DFT results

fluorinated monoclinic HfO2(-111), with 18.3 F per nm², C atom (in CH4, which has no bond to the surface; bonded to 4 H) of reacted AlHMe2 (split into CH3Al (on F) and CH4 (with no bond to the surface)), coverage 0.76 per nm² by PBEsol ΔSCF on r2SCAN+rVV10 geometries (remark: its lab check passed, but had no case like this; the surface is metastable, as it has a lower form; other products may be lower) => core-level C 1s binding energy (from the vacuum level of the adsorbate-free surface, calibrated to one measured line) 290.65 eV